{"compound": "NbW₂ReP₆", "space_group": "Cm", "method": "the learned potential PET-MAD, at its own relaxed structure and not DFT's", "MLIP-relaxed volume [Å3/atom]": 16.07, "MLFF-predicted E_form after MLFF relaxation [eV/atom]": -0.486, "formation energy with respect to competing phases, with relaxations and energies from the same ML interatomic potential [meV/atom]": 72}
{"compound": "LiGeBO₄", "space_group": "I-4", "method": "r²SCAN+rVV10", "electron band mass [m_e]": 0.59}